Calculated properties

- indium monotelluride (InTe), 2D form, bilayer, parallel stacking, Te over In: PBE+D3(BJ) cell length a 4.301 Å, average nearest-neighbor distance 2.816 Å, geometric thickness (center to center of the outermost atoms) 14.28 Å, spacing d between monolayer centers in the bilayer 8.699 Å
- GST124 (GeSb<sub>2</sub>Te<sub>4</sub>), 2D form, bilayer, 0° twist, Te atop Te: rev-vdW-DF2 cell length a 4.237 Å, average nearest-neighbor distance 2.982 Å, geometric thickness (center to center of the outermost atoms) 26.17 Å, spacing d between monolayer centers in the bilayer 15.03 Å
- InSe, sheet: PBE+D3(BJ) cell length a 4.027 Å, average nearest-neighbor distance 2.663 Å, geometric thickness (center to center of the outermost atoms) 5.391 Å
- Fe<sub>2</sub>CoNi<sub>2</sub> (Cm): PBE cell length a 8.361 Å, cell parameter along the b axis 2.502 Å, lattice parameter c 6.191 Å, D<sub>calc</sub> 8.491 g/cm^3, average nearest-neighbor distance 2.483 Å, ∠(a, c) of the conventional cell 119.6 °